Within r2SCAN+rVV10 with HSE06 band edges, a chromium-for-copper substitution in Al2Cu2Te3Se (space group C2, No. 5) is found to have a 300 K emission peak width (FWHM) for capture of a CBM electron by the +1 charge state of 0.19 eV.
A nitrogen-for-oxygen substitution in cubic ceria was studied in r2SCAN with HSE06 band edges, where its 300 K emission peak width (FWHM) for capture of a CBM electron by the 0 charge state equals 0.45 eV.